Computed values

- cadmium indium selenide in I41/amd, substitutional lead impurity at the indium site (Pb_In), 1 out of 8: HSE06 calculated HOMO-LUMO energy gap ΔEHL 0.000 eV
- Ga6P3As2Sb in Pm, neutral phosphorus vacancy (V_P) (site 2 of 3), periodic cell with 24 atoms: AM05 calculated HOMO-LUMO energy gap ΔEHL 0.000 eV
- cobalt indate in Fd-3m, neutral cobalt vacancy (V_Co), periodic cell with 28 atoms: HSE06 calculated HOMO-LUMO energy gap ΔEHL 0.000 eV, net magnetic moment of the simulation cell (spin only) 11 μB, largest atomic spin magnetic moment 3.090 μB
- HgCdSTe in P3m1, neutral cadmium on the tellurium site (Cd_Te) (site 3 of 3), periodic cell with 36 atoms: PBEsol+D3(BJ) calculated HOMO-LUMO energy gap ΔEHL 0.000 eV
- ordered Sn0.375Si0.625 in Pm: LDA calculated HOMO-LUMO energy gap ΔEHL 0.147 eV, calculated largest spacing between adjacent energy levels near the Fermi level 0.339 eV
- zircon-type ZrSiO4, substitutional vanadium impurity at the silicon site, 1 out of 8: HSE06 calculated HOMO-LUMO energy gap ΔEHL 2.697 eV, net magnetic moment of the simulation cell (spin only) 1 μB, largest atomic spin magnetic moment 0.759 μB
- In8P4As3Sb in Cm: r2SCAN calculated HOMO-LUMO energy gap ΔEHL 0.021 eV
- V2CaO5 in P21/m, substitutional cadmium impurity at the vanadium site (Cd_V), 1 out of 8: r²SCAN+rVV10 calculated HOMO-LUMO energy gap ΔEHL 0.249 eV
- Ga4N3P in Pmn21, neutral nitrogen vacancy (V_N) (site 2 of 2), periodic cell with 32 atoms: PBEsol calculated HOMO-LUMO energy gap ΔEHL 0.000 eV
- GaInAg2Te4 in I-42m, substitutional aluminum impurity at the indium site (Al_In), 1 out of 4: AM05 calculated HOMO-LUMO energy gap ΔEHL 0.000 eV
- 2H-tungsten(IV) selenide, substitutional rhodium impurity at the tungsten site (Rh_W), 12.5% Rh-doped: r²SCAN+D3(BJ) calculated HOMO-LUMO energy gap ΔEHL 0.000 eV
- β-gallium monoselenide in P63/mmc, substitutional gold impurity at the gallium site (Au_Ga), 1 out of 16: HSE06+D3(BJ) (remark: doubtful: the step to a band edge, which was taken from another method's bands, may not hold here) calculated HOMO-LUMO energy gap ΔEHL 0.504 eV
- ordered HgSe0.125Te0.875 in P-42m: HSE06 calculated HOMO-LUMO energy gap ΔEHL 0.099 eV
- NiSr2PoO6 in C2/m: mBEEF calculated HOMO-LUMO energy gap ΔEHL 0.000 eV
- HgSnCs2Br6 in R-3, neutral bromine interstitial (Br_i), periodic cell with 30 atoms: HSE06 calculated HOMO-LUMO energy gap ΔEHL 0.000 eV
- Mg2Ra3Sb4 in C2/m, substitutional tin impurity at the antimony site (Sn_Sb) (3-fold site), 1 out of 16: HSE06 calculated HOMO-LUMO energy gap ΔEHL 0.000 eV
- MgZn2SSe2 in I-4m2, P substituting for Se, 1 in 10: PBE0 calculated HOMO-LUMO energy gap ΔEHL 1.975 eV, net magnetic moment of the simulation cell (spin only) 1 μB, largest atomic spin magnetic moment 0.423 μB
- CdHg2Te3 in Pmm2, I substituting for Te (site 2 of 4), 1 in 12: r²SCAN+D4 calculated HOMO-LUMO energy gap ΔEHL 0.000 eV
- chalcopyrite CGSe in I-42d, substitutional silicon impurity at the gallium site (Si_Ga), 10% Si-doped: PBEsol calculated HOMO-LUMO energy gap ΔEHL 0.000 eV
- orthorhombic bismuth metasilicate in Cmc21, substitutional antimony impurity at the silicon site (Sb_Si), 1 out of 4: GW (G0W0@HSE06) calculated HOMO-LUMO energy gap ΔEHL 2.019 eV
- NiSb7Te6 in Cm, widely separated impurity pair: PBEsol calculated HOMO-LUMO energy gap ΔEHL 0.000 eV
- sodium hexafluorobismuthate in R-3, neutral fluorine interstitial (F_i), periodic cell with 32 atoms: LDA calculated HOMO-LUMO energy gap ΔEHL 1.269 eV
- Al6N3P2As in Pm, Te substituting for As, 1 in 4: LDA calculated HOMO-LUMO energy gap ΔEHL 0.000 eV
- RuTa2Si2 in C2/m, neutral silicon vacancy (V_Si), periodic cell with 30 atoms: BEEF-vdW calculated HOMO-LUMO energy gap ΔEHL 0.000 eV